DFT results

- La3Pt4Al2 (C2/m): DFT (r2SCAN) free-carrier plasma frequency 3.54 eV, Fermi velocity v_F (rms) 4.26 ×10⁵ m/s, ρλ 17.7 ×10⁻¹⁶ Ω m², minimum plasma frequency 2.89 eV, maximum plasma frequency 4.24 eV, resistivity × MFP along the best axis 13.7 ×10⁻¹⁶ Ω m²
- Nb2Cr3Si (R-3m): DFT (r2SCAN) free-carrier plasma frequency 3.44 eV, Fermi velocity v_F (rms) 3.62 ×10⁵ m/s, ρλ 16.1 ×10⁻¹⁶ Ω m², minimum plasma frequency 3.41 eV, maximum plasma frequency 3.46 eV, resistivity × MFP along the best axis 15.9 ×10⁻¹⁶ Ω m²
- Pd2Pt2Sn (C2/m, #12): DFT (r2SCAN) free-carrier plasma frequency 5.50 eV, Fermi velocity v_F (rms) 5.80 ×10⁵ m/s, ρλ 10.4 ×10⁻¹⁶ Ω m², minimum plasma frequency 5.25 eV, maximum plasma frequency 5.78 eV, resistivity × MFP along the best axis 9.55 ×10⁻¹⁶ Ω m²
- Nb2AlSb3 (P-4m2, #115): DFT (r2SCAN) free-carrier plasma frequency 1.78 eV, Fermi velocity v_F (rms) 3.66 ×10⁵ m/s, ρλ 60.1 ×10⁻¹⁶ Ω m², minimum plasma frequency 1.58 eV, maximum plasma frequency 1.88 eV, resistivity × MFP along the best axis 53.4 ×10⁻¹⁶ Ω m²
- Cr5NiIr6 (Immm, #71): DFT (r2SCAN) free-carrier plasma frequency 3.18 eV, Fermi velocity v_F (rms) 2.53 ×10⁵ m/s, ρλ 13.8 ×10⁻¹⁶ Ω m², minimum plasma frequency 2.64 eV, maximum plasma frequency 3.81 eV, resistivity × MFP along the best axis 9.93 ×10⁻¹⁶ Ω m²
- MgIn2Ga6 (P6/mmm, #191): DFT (r2SCAN) free-carrier plasma frequency 6.61 eV, Fermi velocity v_F (rms) 10.3 ×10⁵ m/s, ρλ 12.4 ×10⁻¹⁶ Ω m², minimum plasma frequency 6.43 eV, maximum plasma frequency 6.96 eV, resistivity × MFP along the best axis 11.7 ×10⁻¹⁶ Ω m²
- Ni3Rh2Pt3 (Immm, #71): DFT (r2SCAN) free-carrier plasma frequency 5.27 eV, Fermi velocity v_F (rms) 4.09 ×10⁵ m/s, ρλ 8.10 ×10⁻¹⁶ Ω m², minimum plasma frequency 4.90 eV, maximum plasma frequency 5.46 eV, resistivity × MFP along the best axis 7.46 ×10⁻¹⁶ Ω m²
- Ba2FeTiO6 (P3m1): r²SCAN+U free-carrier plasma frequency 0.31 eV, Fermi velocity v_F (rms) 0.53 ×10⁵ m/s, ρλ 336 ×10⁻¹⁶ Ω m², minimum plasma frequency 0.05 eV, maximum plasma frequency 0.38 eV, resistivity × MFP along the best axis 230 ×10⁻¹⁶ Ω m²
- Ta5Ga2Sn (I4/mcm, #140): DFT (r2SCAN) free-carrier plasma frequency 3.10 eV, Fermi velocity v_F (rms) 3.84 ×10⁵ m/s, ρλ 21.2 ×10⁻¹⁶ Ω m², minimum plasma frequency 2.96 eV, maximum plasma frequency 3.36 eV, resistivity × MFP along the best axis 18.3 ×10⁻¹⁶ Ω m²
- Pt2AgZn3 (P4/mmm): DFT (r2SCAN) free-carrier plasma frequency 6.92 eV, Fermi velocity v_F (rms) 10.7 ×10⁵ m/s, ρλ 12.1 ×10⁻¹⁶ Ω m², minimum plasma frequency 6.28 eV, maximum plasma frequency 8.06 eV, resistivity × MFP along the best axis 9.73 ×10⁻¹⁶ Ω m²
- Na4TlCe3S8 (R-3m): DFT (r2SCAN) free-carrier plasma frequency 1.11 eV, Fermi velocity v_F (rms) 0.91 ×10⁵ m/s, ρλ 73.1 ×10⁻¹⁶ Ω m², minimum plasma frequency 0.39 eV, maximum plasma frequency 1.33 eV, resistivity × MFP along the best axis 51.2 ×10⁻¹⁶ Ω m²
- Na4Np3VS8 (R-3m, #166): DFT (r2SCAN) free-carrier plasma frequency 1.06 eV, Fermi velocity v_F (rms) 2.38 ×10⁵ m/s, ρλ 106 ×10⁻¹⁶ Ω m², minimum plasma frequency 0.09 eV, maximum plasma frequency 1.30 eV, resistivity × MFP along the best axis 70.8 ×10⁻¹⁶ Ω m²